DFT results

According to r2SCAN with independent particles and HSE06's gap, at 589 nm, Nb3Ga3Si2O13 in P-62m, hexagonal has a birefringence at 589 nm (if below the direct band gap) of 0.215 and a real part of the refractive index at 589 nm (provided the direct gap exceeds the photon energy) of 2.44.